First-principles data

## La2Pt4CuSi3 (C222), As substituting for Si (5-fold site), 1 in 9
N12 results
remark: doubtful: it includes the strain energy of another functional's geometry
energy of substitution: 0.52 eV

## CuPtScMg (F-43m, #216), palladium on the platinum site, 1 of 8 replaced
HSE06 hybrid DFT results
energy of substitution: 0.69 eV

## wurtz-stannite Cu$_{2}$MgSiS$_{4}$, palladium on the silicon site, 1 of 4 replaced
HSE06 hybrid DFT results
energy of substitution: 3.71 eV

## Hg$_{2}$GeSiP$_{4}$ (I-4, #82), tellurium on the phosphorus site, 1 of 20 replaced
r2SCAN+rVV10+SOC results
remark: doubtful: it includes the strain energy of another functional's geometry
energy of substitution: 1.29 eV

## hexagonal ditantalum nitride (P-31m, #162), sodium on the tantalum site, 1 of 18 replaced
rev-vdW-DF2 results
remark: doubtful: it includes the strain energy of another functional's geometry
energy of substitution: 2.46 eV

## Pd2Al (Pnma), Au substituting for Al, 1 in 8
SevenNet-0 (machine-learned potential) results
energy of substitution: 2.09 eV

## Ag$_{3}$Ca$_{3}$As$_{2}$Sb (P31m, #157), gold on the silver site, 1 of 18 replaced
TM results
remark: doubtful: it includes the strain energy of another functional's geometry
energy of substitution: -0.08 eV

## CdZn6S7 (R3m), P substituting for S (site 4 of 7), 1 in 21
r2SCAN+D3(BJ)-ATM+SOC results
remark: doubtful: it includes the strain energy of another functional's geometry
energy of substitution: 2.77 eV

## AlY$_{3}$O (Pm-3m, #221), tantalum on the yttrium site, 1 of 24 replaced
HSE06 hybrid DFT results
remark: doubtful
energy of substitution: 2.26 eV

## SnNi$_{2}$Y$_{4}$Ge$_{4}$ (P-1, #2), arsenic on the germanium site (8-fold site), 1 of 12 replaced
SevenNet-0 (machine-learned potential) results
energy of substitution: -0.47 eV

## Y$_{2}$C$_{3}$N$_{6}$ (P-1, #2), iridium on the yttrium site, 1 of 6 replaced
DFT-LDA results
remark: doubtful: it includes the strain energy of another functional's geometry
energy of substitution: 8.38 eV

## AgTl2I3 (R-3), Te substituting for I (1-fold site), 1 in 18
HSE06 hybrid DFT results
energy of substitution: 2.01 eV

## Pt$_{2}$SnTiSe$_{8}$ (P-1, #2), antimony on the platinum site, 1 of 4 replaced
PET-OMAD-S (machine-learned potential) results
remark: doubtful: it includes the strain energy of another functional's geometry
energy of substitution: 0.61 eV

## gold (Au) (C2/m, #12), substitutional copper impurity (site 2 of 2), 1 of 27 replaced
DFT-LDA results
remark: doubtful: it includes the strain energy of another functional's geometry
energy of substitution: 0.12 eV

## Al$_{4}$Sc$_{5}$La (P4/mmm, #123), yttrium on the lanthanum site, 1 of 4 replaced
r2SCAN meta-GGA results
energy of substitution: 0.05 eV

## gamma-nickel orthosilicate, lithium on the silicon site, 1 of 4 replaced
GGA-PBEsol results
remark: doubtful
energy of substitution: 3.34 eV

## AlIn$_{3}$As$_{2}$Sb$_{2}$ (R3m, #160), gallium on the indium site (next to 1 As and 3 Sb), 1 of 12 replaced
PET-MAD-S 1.6+D3(BJ) (machine-learned potential) results
energy of substitution: -0.18 eV

## L21 SnNi$_{2}$Ti, silicon on the tin site, 1 of 8 replaced
r2SCAN+SOC results
energy of substitution: -1.01 eV

## Sn$_{2}$Nb$_{2}$ZrHf (I4mm, #107), antimony on the tin site (next to 4 Hf, 4 Nb and 1 Zr), 1 of 10 replaced
HSE06 hybrid DFT results
energy of substitution: -0.70 eV

## Al$_{12}$V (Im-3, #204), mercury on the aluminum site, 1 of 24 replaced
HSE06 hybrid DFT results
energy of substitution: 0.73 eV

## brownmillerite-type dicalcium aluminate, tantalum on the calcium site, 1 of 8 replaced
r2SCAN+D3(BJ)-ATM results
energy of substitution: 6.49 eV

## BaLa2ZnO5 (I4/mcm), Cd substituting for Zn, 1 in 4
GGA-PBEsol results
energy of substitution: 1.60 eV

## V$_{5}$Ba$_{5}$O$_{14}$ (P-3m1, #164), lutetium on the barium site (9-fold site), 1 of 5 replaced
BLYP results
remark: doubtful: it includes the strain energy of another functional's geometry
energy of substitution: 1.39 eV

## 8H-zinc sulfide (P6$_{3}$mc, #186), molybdenum on the zinc site (site 2 of 4), 1 of 24 replaced
SevenNet-0 (machine-learned potential) results
energy of substitution: 2.31 eV